Simulation summary

Within HSE, Sr2HgO3 in R-3m is found to have a calculated band-gap energy of 3.7 eV.